compound  space group  case  theory  result
Al6NP4As  Pm  neutral P-on-As antisite, 48-atom cell  MGGAC  calculated widest gap in the density of states around E$_F$ 1.127 eV; calculated ε(lowest unoccupied) − ε(highest occupied) 1.127 eV
RhCoCuAl$_3$  C2, monoclinic  substitutional nickel impurity at the rhodium site, 1 out of 4  SevenNet-l3i5 (machine-learned potential)  substitution energy 0.93 eV